Computed values

| crystal | space group | method | cell volume per atom [Å³/atom] |
|---|---|---|---|
| CH<sub>6</sub>Cl<sub>5</sub>Hg<sub>2</sub>N<sub>3</sub> | C222<sub>1</sub>, #20 | r2SCAN+rVV10 | 15.8 |
| Ba<sub>2</sub>HfS<sub>4</sub> | Pnma, #62 | r2SCAN+rVV10 | 29.2 |
| thallium(I) uranate | I4/mmm, #139 | DFT-r2SCAN | 18.8 |
| Mg2Pt5Ge | Pbam | DFT-r2SCAN | 15.0 |
| Ca5Au2Ge | I4/mcm | DFT-r2SCAN | 27.8 |
| Li2DyErS4 | P2/m | DFT-r2SCAN | 20.1 |
| Co3Ru | P63/mmc | DFT-r2SCAN | 11.6 |
| YAu<sub>3</sub> | P6<sub>3</sub>/mmc, #194 | DFT-r2SCAN | 20.1 |
| Ti<sub>3</sub>C<sub>2</sub> MXene | P6<sub>3</sub>/mmc, #194 | DFT-r2SCAN | 12.3 |
| MoCrP | P-62m, #189 | DFT-r2SCAN | 13.0 |
| Mn5Pd6Cu | Immm | DFT-r2SCAN | 14.5 |
| CrMnRu<sub>4</sub>Ga<sub>2</sub> | P4/mmm, #123 | DFT-r2SCAN | 13.3 |